First-principles data

compound & space group & functional & result & measured \\
\hline
Cd4ZnTe5 & I-4m2 & HSE06 & calculated direct band gap 1.604 eV & Cd0.8Zn0.2Te (alloy, F-43m): optical gap = 1.57 eV (300 K, transmission cut-on energy, optical transmission) \\
Sr2Ag3In & Cm & r2SCAN+SOC & N(E) within ~0.2 eV of E$_F$ 0.570 states/eV per atom & - \\
cubic PtTe$_2$ (platinum ditelluride) & Pa$\bar{3}$ & PET-OMAD-S (machine-learned potential) & incompressibility 97 GPa & - \\
monoclinic SnGe$_3$SeS$_2$Te & Pm & MVS & electron effective mass m* 0.53 m0 & - \\